[MACE-MPA-0 (machine-learned potential)] CoAs2 (P21/c), +1.5% shear strain between [010] and [001]: energy relative to the unstrained cell = 1.256 meV/atom, shear stress = 1.708 GPa
[DFT (LDA)] β-Li3N, +2.25% (10-10) biaxial strain, out-of-plane dimension fixed: energy relative to the unstrained cell = 3.909 meV/atom, mean in-plane stress, positive in tension = 3.945 GPa
[DFT (LDA)] half-Heusler BiPtY, uniaxial strain ∥ [001]: +0.8%: energy relative to the unstrained cell = 0.581 meV/atom, uniaxial stress, positive in tension = 0.971 GPa
[MACE-MPA-0 (machine-learned potential)] Zn3Ga (Immm), +1% biaxial strain in the (001) plane: energy relative to the unstrained cell = 0.607 meV/atom, mean in-plane stress, positive in tension = 0.553 GPa
[PET-OMat-S (machine-learned potential)] As2In5Sb3 (I-4m2, tetragonal), -0.75% biaxial strain parallel to (001): energy relative to the unstrained cell = 0.696 meV/atom, mean in-plane stress, positive in tension = -0.444 GPa
[DFT-r2SCAN] RbPb2PBr2 (P-6m2), +1% biaxial strain in the (0001) plane: energy relative to the unstrained cell = 0.973 meV/atom, mean in-plane stress, positive in tension = 0.501 GPa
[PBE+D3(BJ)] Br5Cl3HfTi (P1, triclinic), +1.5% biaxial strain parallel to (001): energy relative to the unstrained cell = 0.855 meV/atom, mean in-plane stress, positive in tension = 0.395 GPa
[PET-OMat-S+D3(BJ) (machine-learned potential)] Mo2SSe2Te (Pm), -1% uniaxial strain along [010]: energy relative to the unstrained cell = 0.988 meV/atom, uniaxial stress, positive in tension = -1.575 GPa
[PET-OMAD-S+D3(BJ) (machine-learned potential)] Cd4HgTe5 (I-4, tetragonal), -1% biaxial strain parallel to (001): energy relative to the unstrained cell = 0.659 meV/atom, mean in-plane stress, positive in tension = -0.335 GPa
[r²SCAN+D4] BiSbTe3, sheet, -3% biaxial strain in its plane: energy relative to the unstrained cell = 15.83 meV/atom, mean in-plane stress, positive in tension = -2.726 N/m
[DFT-PBE] AlAs4BGa2 (P3m1, trigonal), uniaxial strain ∥ [1-100]: -4.5%, transverse dimensions constant: energy relative to the unstrained cell = 18.26 meV/atom, uniaxial stress, positive in tension = -6.376 GPa
[PET-OMat-S (machine-learned potential)] As2Pd2Sr (I4/mmm, tetragonal), +3% (001) biaxial strain, out-of-plane dimension fixed: energy relative to the unstrained cell = 17.58 meV/atom, mean in-plane stress, positive in tension = 4.278 GPa